At the CHGNet 0.3.0 (machine-learned potential) level, W1 Zn2 Zr5 (space group I4/mmm) (-2% biaxial strain parallel to (110)) shows an energy relative to the unstrained cell of 3.109 meV/atom and a mean in-plane stress, positive in tension of -1.115 GPa.
According to DFT-PBEsol, C1 Mn2 (space group Pnnm) (ε_[010] = -0.8%, uniaxial) has an energy relative to the unstrained cell of 0.363 meV/atom and a uniaxial stress, positive in tension of -1.736 GPa.
According to MACE-MPA-0 (machine-learned potential), Bi2 Sn1 Zn1 (space group Pmmn) (ε_[001] = -2%, uniaxial) has an energy relative to the unstrained cell of 0.893 meV/atom and a uniaxial stress, positive in tension of -0.498 GPa.
According to r2SCAN+D3(BJ), Mo3 S4 Te2 (space group P3m1) (-3% biaxial strain parallel to (0001)) has an energy relative to the unstrained cell of 30.25 meV/atom and a mean in-plane stress, positive in tension of -8.056 GPa.
According to SOGGA, In1 N1 Ti3 (space group Pm-3m) (+2% biaxial (001) strain at constant perpendicular cell length) has an energy relative to the unstrained cell of 11.02 meV/atom and a mean in-plane stress, positive in tension of 6.237 GPa.
At the DFT (r2SCAN) level, Ca1 Cd3 O4 (space group Cmmm) (+1% biaxial (001) strain at constant perpendicular cell length) shows an energy relative to the unstrained cell of 2.363 meV/atom and a mean in-plane stress, positive in tension of 3.023 GPa.
At the DFT (r2SCAN) level, SnS (space group P21/m) (+1.5% biaxial strain in the (010) plane) shows an energy relative to the unstrained cell of 1.225 meV/atom and a mean in-plane stress, positive in tension of 0.546 GPa.
At the DFT-PBEsol level, ordered ZrMo1.5W0.5O8 (space group P1) (+0.5% biaxial strain parallel to (001)) shows an energy relative to the unstrained cell of 0.253 meV/atom and a mean in-plane stress, positive in tension of 0.956 GPa.
At the PET-OMat-S+D3(BJ) (machine-learned potential) level, S1 Se1 W1 (space group P-6m2) (+1% biaxial strain parallel to (0001)) shows an energy relative to the unstrained cell of 2.840 meV/atom and a mean in-plane stress, positive in tension of 2.398 GPa.
According to rev-vdW-DF2, Ge1 In1 Te3 (space group R-3) (-3% biaxial strain parallel to (0001)) has an energy relative to the unstrained cell of 16.08 meV/atom and a mean in-plane stress, positive in tension of -2.778 GPa.
According to EAM (force field), Co1 Pt4 (space group I4/mmm) (-0.8% biaxial strain parallel to (001)) has an energy relative to the unstrained cell of 1.309 meV/atom and a mean in-plane stress, positive in tension of -1.857 GPa.
According to DFT (r2SCAN), B-tantala (ε_[100] = -3%, uniaxial) has an energy relative to the unstrained cell of 9.750 meV/atom and a uniaxial stress, positive in tension of -8.407 GPa.